Formula & Case & Functional & Remark & Result \\
\hline
OH-covered SiO$_2$ (0001) surface (α-quartz model) with 9.7 silanediol-type hydroxyls per nm², counted as OH & etch step (*O)2SiF2 + HCOOH(g) → (*O)SiF2(OCHO) + *OH (HCOOH breaking the Si-O back bond), surface unit cell of 1.44 nm² & r2SCAN+rVV10 & - & d(Si–O) of the new bond in the product 1.66 Å; d(O–H) of the new bond in the product 0.98 Å \\
silicon (100)-(2×1) with a single hydrogen on each dimer atom & etch step (*Si)2(*SiH)SiF + H2O2(g) → (*Si)(*SiH)SiF(OH) + *Si(OH) (H2O2 breaking the Si-Si back bond), surface unit cell of 1.18 nm² & r2SCAN+rVV10 & - & length of the new Si-O bond in the product (shorter of two) 1.67 Å; length of the new Si-O bond in the product (longer of two) 1.71 Å \\
β-Si$_3$N$_4$(0001) surface with 6.0 NH$_2$ and 6.0 NH groups per nm² & etch step (*N)2(*NH)SiF + MeOH(g) → (*N)2SiF(OCH3)···*NH2 (MeOH adding across the Si-N back bond (to *NH)), surface unit cell of 1.50 nm² & r2SCAN+rVV10 & - & d(Si–O) of the new bond in the product 1.74 Å; d(N–H) of the new bond in the product 1.02 Å \\
amorphous Al2O3 with 7.2 OH per nm² & reaction O-H* + SiMe3(NMe2) → O-SiMe3* + HNMe2 (first ligand exchange), 1.11 nm² cell & r2SCAN+rVV10 & one patch of a glass that a learned potential made & new Si-O bond length in the product 1.68 Å \\
Si0.5Ge0.5(100), with OH on each dimer's Si and H on its Ge, on alternate sides of the row & reaction O-H* + SiMe3(NMe2) → O-SiMe3* + HNMe2 (first ligand exchange), surface cell area 1.22 nm² & r2SCAN+rVV10 & one random arrangement of the alloy & new Si-O bond length in the product 1.65 Å \\
a-Si$_2$N$_2$O (NH$_2$: 1.7 nm⁻², OH: 3.4 nm⁻², NH: 3.4 nm⁻²) & reaction O-H* + Si3H8 → O-SiH2(SiH3)* + SiH4, 1.18 nm² surface unit cell & r2SCAN+rVV10 & its edge-sharing tetrahedra may be unusually reactive; one patch of a glass that a learned potential made; the slab has a lower form & newly formed Si-O bond length in the product 1.63 Å \\